Computed values

- LaAl(BO3)2 (R-3): r²SCAN + spin-orbit coupling valence-band spin-splitting energy 0.00 meV, coefficient α of the SOC-induced valence-band spin splitting 0.00 eV Å, CB spin splitting 0.00 meV, CB spin-splitting coefficient α 0.00 eV Å
- Li8Sb2Te (Immm): r²SCAN + spin-orbit coupling valence-band spin-splitting energy 0.00 meV, coefficient α of the SOC-induced valence-band spin splitting 0.00 eV Å, CB spin splitting 0.00 meV, CB spin-splitting coefficient α 0.00 eV Å
- WMoTe2Se2 (P-6m2): r²SCAN + spin-orbit coupling valence-band spin-splitting energy 450 meV, CB spin splitting 17 meV
- RbTlZnF6 (P312): r²SCAN + spin-orbit coupling valence-band spin-splitting energy 8 meV, CB spin splitting 0.00 meV